When TiHfCN in P4/mmm is calculated with PET-MAD-S 1.6 (machine-learned potential), the formation enthalpy is -1.55 eV/atom.

When tetragonal Al₂CuRu in P4/mmm, tetragonal is calculated with r²SCAN, the formation enthalpy is -0.57 eV/atom.

We ran DFT-LDA on monoclinic BiSbSeTe₂ in Pm, monoclinic and found that its formation enthalpy is -0.22 eV/atom.

When orthorhombic CdGeO₄Zn in Imma, orthorhombic is calculated with MACE-MPA-0 (machine-learned potential), the formation enthalpy is -1.56 eV/atom.

When monoclinic Br₃ClH₈Li₄O₄ in Pm, monoclinic is calculated with PBE+D2 (remark: doubtful: it includes the strain energy of another functional's geometry), the formation enthalpy is -1.43 eV/atom.

We ran MS2 on monoclinic S₄TaW in Cm, monoclinic (remark: doubtful: it includes the strain energy of another functional's geometry) and found that its formation enthalpy is -0.95 eV/atom.

We ran PET-OMAD-S (machine-learned potential) on monoclinic C₅Ta₃W₃ in Cm, monoclinic and found that its formation enthalpy is -0.32 eV/atom.

We ran GGA-PBEsol on trigonal ordered In₀.₅Al₀.₅P₀.₅Sb₀.₅ in P3m1, trigonal and found that its formation enthalpy is -0.13 eV/atom.

When rhombohedral ordered Hg₀.₅Zn₀.₅S₀.₅Se₀.₅ in R3m, rhombohedral is calculated with GGA-PBE (remark: doubtful: it includes the strain energy of another functional's geometry), the formation enthalpy is -0.45 eV/atom.

When monoclinic GeSi₂ in C2/c, monoclinic is calculated with r²SCAN (remark: doubtful: it includes the strain energy of another functional's geometry), the formation enthalpy is 0.03 eV/atom.

As measured, GaPO4 (P3121) has a formation enthalpy of -1413 kJ/mol (trigonal). When α-GaPO4 in P3121 is calculated with SevenNet-0+D3(BJ) (machine-learned potential), the formation enthalpy is -2.19 eV/atom.

When hexagonal ordered W₀.₅Mo₀.₅O₂ in P-6m2, hexagonal is calculated with PBE+D3(BJ), the formation enthalpy is -1.90 eV/atom.

When Al3Co (phase not stated) is measured, the formation enthalpy is -36.4 kcal/mol (298 K). When cubic Al₃Co in Pm-3m, cubic is calculated with PET-OMat-S (machine-learned potential), the formation enthalpy is -0.22 eV/atom.

When Na2O4Se (Fddd) is measured, the formation enthalpy is -1076.5 kJ/mol (298.15 K). When orthorhombic Na₂O₄Se in Fddd, orthorhombic is calculated with MACE-MPA-0 (machine-learned potential), the formation enthalpy is -1.51 eV/atom.

When a sheet of InSbTe3 in R3m (1 layer) is calculated with PBEsol+D3(BJ) (remark: doubtful: it includes the strain energy of another functional's geometry), the formation enthalpy is -0.02 eV/atom.

We ran r²SCAN on chalcopyrite AgAlTe₂ and found that its formation enthalpy is -0.44 eV/atom.